DFT results

| Compound | Space group | Case | Functional | Remark | Result |
|---|---|---|---|---|---|
| PtIrW2(110) slab | P4/mmm | 3.9 Å film | HSE06 | - | calculated band gap 0.00 eV |
| InLa2SrN | P2/m | In-site Ge (GeIn), 1 in 6 | HSE06 | - | substitution energy -0.30 eV |
| Al2B3P4As(11-20) slab | R3m | 5.2 Å film | PBEsol | - | work function 5.02 eV |
| ordered MoS1.5Te0.5 | Pmc2_1 | neutral Mo-on-Te antisite (MoTe), 24-atom cell, from the pure elements | HSE06 | doubtful: it includes the strain energy of another functional's geometry | formation energy 3.76 eV |
| Mg6ZnIn2 | P-62m | neutral Mg vacancy (12-fold site), 27-atom cell, from the pure elements | r2SCAN | - | formation energy 0.92 eV |
| stibnite Sb2S3 | - | Sb-site Ir (IrSb) (3-fold site), 1 in 24 | r2SCAN+D3(BJ) | - | mean distance from the doped site to its 3 nearest neighbours 2.364 Å; change in volume per atom -1.119 % |
| Mg6RhPt | C2/m | neutral Mg-on-Rh antisite, 32-atom cell | PBEsol | - | density of states within about 0.4 eV of the Fermi level 0.355 states/eV per atom |
| Ni2AuCu8 | C2/m | (001) surface, 5.5 Å film | vdW-DF3-opt1 | doubtful: it includes the strain energy of another functional's geometry | surface energy 2.36 J/m2 |